We ran r2SCAN on Cu at the Σ3 (110) twist grain boundary in bcc Mo (one solute atom per 0.84 nm²) (remark: not checked against measurements) and found that its FS segregation energy with the solute in its most stable site on either fracture surface, substitutional site in bulk Mo as zero (negative = bound) is -0.86 eV.